Simulation summary

When ordered MgS0.25Te0.75 (Pmn21, #31) is calculated with SCAN+rVV10, the cell volume per atom is 30 Å^3/atom. When Al1 In1 N4 Y2 (P3m1, #156) is calculated with DFT-r2SCAN, the cell volume per atom is 16 Å^3/atom.